r²SCAN, from the optical spectrum gives MgPdSn in #62 a plasma energy of the free electrons of 4.16 eV.